1. lead(II) carbonate (PbCO₃) [R32, #155]: DFT-HSE06 calculated band gap 4.48 eV [experiment: PbCO3 (Pnma): band gap = 4.4 eV]